Within r2SCAN, Fr2LiMnH6 in P-3m1 is found to have an average Bader volume of Fr of 42.7 Å^3, an average Bader volume of Li of 3.5 Å^3, an average Bader volume of Mn of 11.4 Å^3 and an average Bader volume of H of 11.9 Å^3.
Within r2SCAN, ScPtZnIn in F-43m is found to have a plasma energy ħω_p of 4.81 eV, a Fermi-surface rms average of v_F of 6.14 ×10⁵ m/s and a λ × ρ_0 of 13.7 ×10⁻¹⁶ Ω m².
Within r2SCAN, Sc4PdCuGa2 in R-3m is found to have a number of 4s electrons per gallium atom in filled states of 1.3, an occupied Ga 4s band centre relative to E_F of -6.58 eV, a number of 4p electrons per gallium atom in filled states of 2.9 and an occupied Ga 4p band centre relative to E_F of -2.23 eV.
Li2CuSn2 in I41/amd was studied in r2SCAN, where its real part of the relative permittivity at 633 nm equals 4.1 and its ε_2 at 633 nm equals 6.0.
Within r2SCAN, La2Cu2Au3 in Cmcm is found to have an average Bader volume of La of 21.7 Å^3, an average Bader volume of Cu of 15.2 Å^3 and an average Bader volume of Au of 26.2 Å^3.
Within r²SCAN+rVV10, KSiSe3 in P-1 is found to have a number of 3p electrons per potassium atom in filled states of 6.0, a centroid of the occupied K 3p PDOS (E_VBM = 0) of -13.39 eV, a number of 3p electrons per silicon atom in filled states of 2.3, a number of 4p electrons per selenium atom in filled states of 4.5 and a centroid of the occupied Se 4p PDOS (E_VBM = 0) of -2.29 eV.
V2WAl in P4/mmm was studied in r2SCAN, where its D(E_F) equals 0.72 per eV per atom.
Within r2SCAN, SrNi6Cu6 in Immm is found to have an abs. cross section per particle volume (small sphere in water, 400–700 nm) of 18 μm²/μm³ and an abs. cross section per particle volume (small sphere in water, 700–1350 nm) of 5.1 μm²/μm³.
monoclinic praseodymium aluminum borate was studied in r²SCAN shifted to the HSE06 gap (remark: 4f levels left out), where its direct absorption onset at α = 1 μm⁻¹ equals 7.17 eV, its calculated absorption onset relative to the band gap equals 0.35 eV, its direct absorption onset at α = 10 μm⁻¹ equals 8.04 eV, its absorption coefficient at 589 nm from direct transitions equals 0.00 per μm and its η_max of an ideal 0.5 μm thick solar cell (direct transitions only) equals 0.0 %.
Gd3InO6 in Cmc21 was studied in r2SCAN, where its VB1–VB2 splitting in the spin channel of the VBM equals 0.03 eV.
ordered Ba3BiI0.5Br1.5 in C2/m was studied in r²SCAN+rVV10, where its cell volume per atom equals 40.5 Å3/atom.
Bi5Ti2O12 in C2/m was studied in HSE06, where its calculated lowest direct bandgap equals 1.06 eV.
K2Ni(H2P2O7)2·2H2O in P-1 was studied in r²SCAN+U, where its C44 equals 13.4 GPa, its C55 equals 8.4 GPa, its C66 equals 9.6 GPa, its C14 equals 0.4 GPa, its C15 equals 3.0 GPa and its C16 equals 6.7 GPa.
RaNi3V2O8(OH)2 in R-3m was studied in r²SCAN+U, where its average Ra Bader charge equals 1.73 e, its average Ni Bader charge equals 1.38 e, its average V Bader charge equals 2.27 e, its average O Bader charge equals -1.17 e and its average H Bader charge equals 0.64 e.
ScFeC2 in P4/nmm was studied in r2SCAN, where its L* value equals 76, its CIE a* equals -2, its b* value equals 6 and its CIE 1976 a,b chroma equals 6.
Ca2In in P63/mmc was studied in r2SCAN, where its C11 equals 59.0 GPa, its C12 equals 31.0 GPa, its C13 equals 11.3 GPa, its C33 equals 55.4 GPa and its C44 equals 10.5 GPa.